DFT results

| Compound | Symmetry | Case | Theory | Remark | Result |
|---|---|---|---|---|---|
| CdHg4ZnS6 | Cm | (010) surface, 6.1 Å film | HISS | - | CBM depth below vacuum 4.06 eV |
| PtNiSb4 | P2/m | - | MACE-MPA-0 (machine-learned potential) | - | bulk modulus B 95 GPa |
| Mg2ZrSnO6 | R3 | neutral missing Mg atom (site 2 of 2), 40 atoms per supercell | HSE06 | - | theoretical max. energy gap near EF 4.395 eV; theoretical energy gap between occupied and unoccupied states 0.576 eV; total spin moment per cell 2 μ_B; largest local spin magnetic moment μ_spin 0.299 μ_B |
| Ta7NbN8 | P-6m2 | - | PET-OMat-S (machine-learned potential) | - | E_f -1.10 eV/atom |
| La6P5S | C2/m | - | optB88-vdW | doubtful: it includes the strain energy of another functional's geometry | E_f -1.82 eV/atom |
| TaWSe3Te | Imm2 | neutral Te-on-Se antisite defect (site 2 of 3), 24-site supercell, all Δμ = 0 relative to the elemental phases | HSE06 | doubtful: it includes the strain energy of another functional's geometry | formation enthalpy 0.73 eV |
| CsAcTe2 | R-3m | Sb on the Te site, 7.14% Sb-doped | r2SCAN | - | total spin moment per cell 1 μ_B; largest local spin magnetic moment μ_spin 0.547 μ_B |
| cesium bromodiiodide (CsI2Br) | Pnma | neutral Br self-interstitial, 32 atoms per supercell | r2SCAN | doubtful: the cell, or its vacuum, may be too small for this result | theoretical max. energy gap near EF 0.422 eV; theoretical energy gap between occupied and unoccupied states 0.000 eV |
| CaIn6Sn | P4/mmm | neutral missing In atom (site 1 of 2), 32-site supercell, all Δμ = 0 relative to the elemental phases | r2SCAN+SOC | doubtful: it includes the strain energy of another functional's geometry | formation enthalpy 0.49 eV |
| MgCd5Se2Te4 | P3m1 | Sb substituting for Te (site 3 of 4), 1 in 12 | r2SCAN+rVV10 | doubtful: the moment doesn't fit the electron count, so bands are partly filled on this k-mesh | total spin moment per cell 0.556 μ_B; largest local spin magnetic moment μ_spin 0.175 μ_B |
| BaCu2Sb2Se6 | P-1 | - | PET-OMat-S (machine-learned potential) | without LO-TO splitting | top zone-centre optical mode 214 cm-1 |
| HfSnSSe3 | P2/m | - | r2SCAN+D3(BJ) | - | a 6.583 Å; lattice parameter b 3.730 Å; unit cell dimension c 12.35 Å |
| Cu2ZnGeSe4 | Fmm2 | - | r2SCAN | doubtful: so small a gap may close between the k-points | median photon energy hν for optical transitions 3.307 eV |
| TaMo3S3Se5 | P3m1 | neutral Cu interstitial, 36 atoms per supercell | rMS-RPBEl | - | DOS within ~0.4 eV of EF 0.209 states/eV per atom |
| Ba2WInO6 | Fm-3m | La on the Ba site, 1/8 substitution | LDA | doubtful: it includes the strain energy of another functional's geometry | substitution energy 0.55 eV |
| NaSrBi (10-10) | P-62m | 14.4-Å-thick slab | PBEsol+D3(BJ) | - | CBM depth below vacuum 2.73 eV |
| Cs3Rb2I5 (100) | C2/m | 15.3-Å-thick slab | HSE06 | - | theoretical energy gap 3.82 eV |
| HgZn2S3 (110) | P21 | 11.4-Å-thick slab | HSE06 | - | theoretical energy gap 2.60 eV |
| Cd2Hg4SeS5 | P1 | - | PBEsol | - | V/N 25.8 Å3/atom |
| Nb4VGa3 | I4/mcm | (101) surface, 6.7 Å film | r2SCAN | - | γ_surf 2.31 J/m² |
| Hf2ZrNbN4 | Pmm2 | - | r2SCAN+SOC | - | DOS within ~0.4 eV of EF 0.318 states/eV per atom |
| Mg5Pt3 | P-1 | neutral missing Pt atom (8-fold site), 32-atom supercell, Pt-rich conditions | PET-OMat-S (machine-learned potential) | - | formation enthalpy 1.93 eV |
| indium bismuthide (InBi) | P4/nmm | (101) surface plane, 10.4-Å-thick slab | PBEsol | doubtful | DOS within ~0.2 eV of EF 0.245 states/eV per atom |
| Au3InSb2 (110) | I4/mmm | 11.2-Å-thick slab | vdW-DF | - | DOS within ~0.2 eV of EF 0.479 states/eV per atom |